Simulation summary

gas-phase dissociation SnCl(NMe2)⁺ → Sn(NMe2) + Cl⁺ / ωB97M-V//ωB97X-D3(BJ) (remark: not checked against measurements; a structure keeps a stray imaginary mode) / ΔE of dissociation at 0 K 9.27 eV
SiH3(OH)⁺ → SiH2(OH)⁺ + H (gas phase) / ωB97M-V//ωB97X-D3(BJ) (remark: not checked against measurements) / ΔE of dissociation at 0 K 0.29 eV
PF3⁻ loss from IrH(PF3)2⁻ to form IrH(PF3) in the gas phase / ωB97M-V//ωB97X-D3(BJ) (remark: not checked against measurements) / ΔE of dissociation at 0 K 4.42 eV
gas-phase release of a singly charged hydrogen cation from CH2OH⁺ to form HOCH, parent molecule: hydroxymethyl radical / ωB97M-V//ωB97X-D3(BJ) (remark: not checked against measurements) / ΔE of dissociation at 0 K 9.42 eV